First-principles data

Compound, Symmetry, Case, Theory, Result
AgInSeTe, #9, -, MACE-MPA-0+D3(BJ) (machine-learned potential), elastic-constant Debye temperature T_D 148.0 K
CrIr3, #221, "(110) biaxial strain, ε_∥ = +1.5%, ε_⊥ = 0", PET-OMat-S (machine-learned potential), elastic strain energy 14.42 meV/atom; mean in-plane stress σ_∥ (positive = tensile) 10.65 GPa
infinite-layer SrCuO2, P4/mmm, -1.6% biaxial strain in the (001) plane, PBEsol, lowest Γ-point phonon frequency excluding acoustic modes (imaginary reported as negative) 150.5 cm⁻¹
Pb2SnSTe2, #156, -, HISS, computed E_g (direct) 0.955 eV